* ordered Hf₀.₂Zr₀.₈Zn (P4/mmm), uniaxial strain ∥ [100]: +1.6%, transverse dimensions constant: HSE06 average DOS within approximately ±0.2 eV of the Fermi level 0.202 states/eV per atom, elastic strain energy 2.079 meV atom⁻¹, uniaxial stress (tension positive) 2.241 GPa
* CuSnSb (I4mm): r2SCAN+D3(BJ) average DOS within approximately ±0.2 eV of the Fermi level 0.415 states/eV per atom, mean Fermi speed 8.902 10⁵ m/s
* SrCuSe2 (P4/mmm): r²SCAN average DOS within approximately ±0.2 eV of the Fermi level 0.288 states/eV per atom, mean Fermi speed 7.319 10⁵ m/s
* Zn2InSb2 (I4/mmm), -2.4% biaxial strain in the (110) plane: PBEsol average DOS within approximately ±0.2 eV of the Fermi level 0.368 states/eV per atom, elastic strain energy 4.267 meV atom⁻¹, direction-averaged in-plane stress σip (positive for tension) -1.237 GPa
* Ga₂Al₂N₃P (R3m), (0001) biaxial strain, ε = +1%: PBEsol average DOS within approximately ±0.2 eV of the Fermi level 0.098 states/eV per atom, elastic strain energy 1.715 meV atom⁻¹, direction-averaged in-plane stress σip (positive for tension) 2.386 GPa
* Al₃Mo₂Cu (P4/mmm), (001) biaxial strain, ε = +2%: PBEsol average DOS within approximately ±0.2 eV of the Fermi level 0.565 states/eV per atom, elastic strain energy 8.673 meV atom⁻¹, direction-averaged in-plane stress σip (positive for tension) 4.669 GPa
* Ta₄TiVFe₂ (P4/mmm): rMS-RPBEl (remark: doubtful: a missing or small moment may come from starting with too little spin, or none) average DOS within approximately ±0.2 eV of the Fermi level 0.633 states/eV per atom
* Sc2Cu2Al (Immm): PBEsol average DOS within approximately ±0.2 eV of the Fermi level 0.866 states/eV per atom, GH 31.80 GPa, polycrystalline Young's modulus (Hill) 86.14 GPa, ν (Hill average) 0.354, polycrystalline longitudinal sound velocity 5.396 km/s, transverse wave speed cT in a polycrystalline solid 2.564 km/s
* Fe₃Pt₄In (Pmmm), keeping the Fe₃Pt₄Al lattice: HISS average DOS within approximately ±0.2 eV of the Fermi level 0.267 states/eV per atom, DOS spin polarization near EF -30.85 %, largest atomic spin magnetic moment 3.435 μ_B
* Pt₃Hg₅ (Cmmm): r2SCAN+rVV10 average DOS within approximately ±0.2 eV of the Fermi level 0.270 states/eV per atom
* TiTa₂Mo (Fm-3m): LAK average DOS within approximately ±0.2 eV of the Fermi level 1.421 states/eV per atom, mean Fermi speed 4.323 10⁵ m/s, energy relative to the Immm phase 25.41 meV atom⁻¹
* AuCu3-type LuPd₃: PBEsol average DOS within approximately ±0.2 eV of the Fermi level 0.645 states/eV per atom, mean Fermi speed 3.867 10⁵ m/s, GH 67.42 GPa, polycrystalline Young's modulus (Hill) 177.0 GPa, c11 216.5 GPa, c12 128.0 GPa
* Fe₃Co₄Pd (Pm), (001) biaxial strain, ε = -0.75%: PBEsol average DOS within approximately ±0.2 eV of the Fermi level 0.858 states/eV per atom, DOS spin polarization near EF -61.94 %, largest atomic spin magnetic moment 2.645 μ_B, elastic strain energy 0.546 meV atom⁻¹, direction-averaged in-plane stress σip (positive for tension) -1.054 GPa
* LaAgZn₂ (Fm-3m): HSE06 average DOS within approximately ±0.2 eV of the Fermi level 0.354 states/eV per atom, mean Fermi speed 5.032 10⁵ m/s
* YFe₂GeP (I4mm), uniaxial strain ∥ [110]: +2.4%, transverse dimensions constant: v2-sregTM average DOS within approximately ±0.2 eV of the Fermi level 0.530 states/eV per atom
* Hf₂CS MAX phase, (0001) biaxial strain, ε = -3%: r²SCAN average DOS within approximately ±0.2 eV of the Fermi level 0.157 states/eV per atom, elastic strain energy 32.08 meV atom⁻¹, direction-averaged in-plane stress σip (positive for tension) -12.07 GPa
* PdNi₃Au₃In₃ (P3m1), (0001) biaxial strain, ε = -1.6%: r2SCAN+rVV10 average DOS within approximately ±0.2 eV of the Fermi level 0.484 states/eV per atom
* Ti₆Al₂C (Fm-3m): BEEF-vdW average DOS within approximately ±0.2 eV of the Fermi level 1.236 states/eV per atom, DOS spin polarization near EF -34.21 %, largest atomic spin magnetic moment 0.221 μ_B
* CdSnS (P3m1), +2.4% biaxial strain in the (0001) plane: r²SCAN average DOS within approximately ±0.2 eV of the Fermi level 0.304 states/eV per atom, mean Fermi speed 6.634 10⁵ m/s, elastic strain energy 3.109 meV atom⁻¹, direction-averaged in-plane stress σip (positive for tension) 0.917 GPa
* MoFeIrGe (F-43m): rSCAN (remark: not the ground state) average DOS within approximately ±0.2 eV of the Fermi level 0.714 states/eV per atom, mean Fermi speed 2.615 10⁵ m/s, DOS spin polarization near EF 63.52 %, largest atomic spin magnetic moment 2.876 μ_B
* bcc tungsten: r²SCAN average DOS within approximately ±0.2 eV of the Fermi level 0.391 states/eV per atom, mean Fermi speed 8.432 10⁵ m/s
* ScMnC₂ (P4/nmm): mBEEF average DOS within approximately ±0.2 eV of the Fermi level 0.339 states/eV per atom, DOS spin polarization near EF -30.75 %, largest atomic spin magnetic moment 2.248 μ_B
* carbon (I4/mmm): HISS average DOS within approximately ±0.2 eV of the Fermi level 0.207 states/eV per atom, mean Fermi speed 12.86 10⁵ m/s
* V₂GaSi (P6₃/mmc): LDA average DOS within approximately ±0.2 eV of the Fermi level 0.822 states/eV per atom